Calculated properties

[r2SCAN] Ag2CuS2 (Immm): mean Bader charge (Ag) = 0.37 e, mean Bader charge (Cu) = 0.66 e, mean Bader charge (S) = -0.70 e
[r2SCAN] ordered SrNiAs0.5P0.5 (#187): resistivity times mean free path along worst axis = 222 ×10⁻¹⁶ Ω m², spin polarisation of current = -5 %
[r2SCAN] LaMg4Ga2 (P42/mnm): interband ε2 (0.5 eV) = 64, interband ε2 (0.75 eV) = 38, interband ε2 (1 eV) = 36, interband ε2 (1.25 eV) = 36, interband ε2 (1.5 eV) = 36, interband ε2 (2 eV) = 22
[r2SCAN] Ga5Ag (#65): reflectance (450 nm) = 89 %, reflectance (550 nm) = 89 %, reflectance (633 nm) = 89 %, reflectance (650 nm) = 89 %
[r2SCAN] Ga5Mn2 (#127) (remark: metallic, and in good metals electrons carry most of the heat): electronic thermal conductivity by Wiedemann Franz at 300 K (PBEsol) = 21 W/(m K), bulk over shear modulus = 1.42, longitudinal sound speed = 4.76 km/s, transverse sound speed = 2.87 km/s, mean sound speed = 3.18 km/s, Debye temperature = 385 K, minimum lattice thermal conductivity = 0.97 W/(m K)
[r²SCAN+rVV10 shifted to the HSE06 gap] silver(II) nitrate (Ag(NO3)2) (#15): computed onset above band gap = 0.00 eV, onset of direct absorption at 10 per μm = 1.75 eV, direct absorption at 589 nm = 64 per μm, efficiency of an ideal solar cell 0.5 μm thick by direct absorption = 31.5 %
[r2SCAN] Ni8Hf (#139): nearest neighbours (Ni–Ni) = 2.43 Å, nearest neighbours (Hf–Ni) = 2.58 Å
[r2SCAN] ThCr2Si2-type Ir2YbSi2: mean Bader basin volume (Yb) = 14.7 Å³, mean Bader basin volume (Ir) = 21.6 Å³, mean Bader basin volume (Si) = 11.9 Å³
[r²SCAN+U] Ge2VO6 (#15): volume = 13 Å³ per atom
[r2SCAN] sperrylite (platinum diarsenide): nearest neighbours (As–As) = 2.42 Å, nearest neighbours (Pt–As) = 2.51 Å
[r2SCAN] Mn3Ti3SiAs2 (#189): formation energy = -0.8 eV per atom
[r2SCAN] Ag2CoY3 (#65): electrons per atom (filled shells, Y 4d) = 2.2, band centre from the Fermi level (filled shells, Y 4d) = -1.75 eV, electrons per atom (filled shells, Co 3d) = 7.8, band centre from the Fermi level (filled shells, Co 3d) = -1.93 eV, electrons per atom (filled shells, Ag 4d) = 9.7, band centre from the Fermi level (filled shells, Ag 4d) = -5.25 eV